DFT results

Compound	Symmetry	System	Theory	Remark	Result	measured
MoW$_2$S$_5$Se	Cm, #8	sheet, 2L	PBE+D3(BJ)	-	cleavage energy E$_{cl}$ 0.57 J m⁻²	-
Cu$_4$S$_3$O	-	sheet	DFT-PBE	-	electron work function 4.93 eV	-
FeVSb	F$\bar{4}$3m, #216	(110) slab, 10.1 Å thin film	DFT (LDA)	doubtful: it includes the strain energy of another functional's geometry	specific surface energy 2.28 J m⁻²	-
ordered PbS$_{0.5}$Se$_{0.5}$	R$\bar{3}$m, #166	-	DFT-PBE	-	mean atomic volume 28.4 Å³/atom	-
SnZrS$_4$	P2/m, #10	sheet, 2L	PET-MAD-S 1.6+D3(BJ) (machine-learned potential)	-	cleavage energy E$_{cl}$ 0.34 J m⁻²	-
InGa4P2Sb3	Imm2	-	PET-MAD-S 1.6 (machine-learned potential)	-	formation energy from the elements -0.28 eV per atom	-
aluminum tantalate (AlTaO$_4$)	C2/m, #12	-	SCAN	doubtful: it includes the strain energy of another functional's geometry	formation energy from the elements -3.26 eV per atom	-
stishovite (silica)	P4$_2$/mnm, #136	(100) slab, 10.6 Å thin film	RPBE	-	ionization potential 8.51 eV	SiO2 (amorphous): ionisation energy 9.4 eV
SnSSe	P3m1, #156	neutral selenium-on-tin antisite defect (site 1 of 2), relative to the pure elements, supercell of 24 atoms	PET-MAD-S 1.6 (machine-learned potential)	doubtful: it includes the strain energy of another functional's geometry	defect formation enthalpy ΔH$_f$ 2.13 eV	-
ZrNbN$_2$	P$\bar{6}$m2, #187	sulfur at the nitrogen position, site fraction 1/18	DFT-PBEsol	-	N(E) within ~0.4 eV of E$_F$ 0.381 states/eV per atom	-
Co$_6$Ir	C2/m, #12	(100) slab, 4.1 Å thin film	DFT-PBE	-	calculated VBM–CBM gap 0.00 eV	-
alpha-tungsten monoboride	I4$_1$/amd, #141	-	DFT (r2SCAN)	-	a-axis lattice constant 3.132 angstrom; unit-cell parameter c 16.91 angstrom; mass density 15.59 g/cm^3; mean nearest-neighbour distance 2.104 angstrom; minimum nearest-neighbour distance 1.889 angstrom	a = 3.12, c = 16.93 Å (Bg), density 15730 kg/m³ (tetragonal)